## AgCu4CdSn2Te4Se4 in P-42m
r²SCAN results
logarithmic mean energy of the phonons that couple in r2SCAN: 8.3 meV
product of λ and the phonons' mean square energy in r2SCAN: 26 meV²

## ZrNbGe in I4/mmm
r²SCAN results
logarithmic mean energy of the phonons that couple in r2SCAN: 19.0 meV
London penetration depth without defects in r2SCAN: 51 nm
coherence length without defects in r2SCAN: 5224 nm
product of λ and the phonons' mean square energy in r2SCAN: 173 meV²

## Cr3BeSiB4 in Imm2
r²SCAN results
logarithmic mean energy of the phonons that couple in r2SCAN: 32.0 meV
London penetration depth without defects in r2SCAN: 70 nm
coherence length without defects in r2SCAN: 443 nm
spread of the superconducting gap over the Fermi surface in r2SCAN: 122 %
product of λ and the phonons' mean square energy in r2SCAN: 634 meV²

## V2B2C in R-3m
r²SCAN results
logarithmic mean energy of the phonons that couple in r2SCAN: 30.0 meV
London penetration depth without defects in r2SCAN: 42 nm
coherence length without defects in r2SCAN: 16 nm
spread of the superconducting gap over the Fermi surface in r2SCAN: 55 %
product of λ and the phonons' mean square energy in r2SCAN: 1545 meV²
thermodynamic critical field at 0 K: 369 mT